With DFT (r2SCAN), we obtain for cubic Cu$_{2}$NiTi in F$\bar{4}$3m, no. 216 a reflectance at 450 nm of 51 %, a reflectance at 550 nm of 55 %, a reflectance at 633 nm of 61 % and a reflectance at 650 nm of 60 %.
Calculations on monoclinic Pa$_{6}$P$_{2}$Te$_{3}$S in C2/m, no. 12 with r2SCAN+rVV10 yield a reflectance at 450 nm of 36 %, a reflectance at 550 nm of 32 %, a reflectance at 633 nm of 37 % and a reflectance at 650 nm of 38 %.